Simulation summary

r2SCAN+rVV10 run on Si2Cl6 adsorbed on hydroxylated monoclinic HfO2(001) with 7.6 × 10¹⁴ bridging OH per cm², adsorbed as the whole molecule, 0.95 per square nanometre (remark: partly dissociated, with a bond stretched by over 18%) finished: shortest bond length between an Cl atom of the adsorbate and an Hf atom of the surface = 2.75 Å, shortest bond length between an Si atom of the adsorbate and an O atom of the surface = 1.65 Å, minimum H-bond length, surface O-H···Cl (H···acceptor distance) = 2.29 Å, largest Si-Cl bond length change, adsorbed minus free molecule = 0.417 Å, maximum change in Si–Si bond length upon adsorption = 0.032 Å